Calculated properties

Compound  Functional  Ideal work of separation [J/m^2]  Shortest interatomic distance across the interface [Å]  Dipole potential step across the interface [eV]
α-Cr₂O₃(0001) on rhombohedral Al₂O₃(0001)  r²SCAN+rVV10  4.31  1.96  -0.478
trigonal MgCl₂(0001) on zircon-type YVO₄(100)  r²SCAN+rVV10  0.251  3.01  -0.165